## Sc3InN4 (No. 166), neutral indium vacancy defect, 32 atoms per supercell
PBE results
theoretical largest eigenvalue gap in the neighborhood of the Fermi level: 0.927 eV
theoretical ε(lowest unoccupied) − ε(highest occupied): 0.000 eV

## zinc-blende GaSb (F-43m)
PBE results
cell volume per atom: 30.0 Å^3/atom

## Ge2STe (010) (No. 8), 9.9-Å-thick slab
HSE03 results
conduction band minimum below the vacuum level: 4.08 eV

## Sc2O3 (R-3c), Sn substituting for Sc, 25% Sn
LAK results
total magnetic moment per cell: 1 μ_B
largest atomic spin magnetic moment: 0.349 μ_B